First-principles data

At the DFT (r2SCAN) level, Li11BiO7 in C2/c shows a net magnetic moment μ of 0.0 μB per atom.
According to DFT (r2SCAN), B13 C2 Li1 in Imma, #74 has a net magnetic moment μ of 0.0 μB per atom.
According to HSE06 with spin-orbit coupling, Hg1 Pt4 S5 in C2/c, #15 has a HSE06 direct–fundamental gap difference including SOC of 0.03 eV and a spin–orbit lowering of the HSE06 gap Eg of 0.05 eV.
At the derived from G0W0 from r²SCAN (with r²SCAN's spin-orbit coupling added) level, Bi1 Ca2 H2 Na1 in Cmcm, #63 shows a calculated absolute difference between the G0W0+SOC band gap and 0.95 eV of 1.12 eV.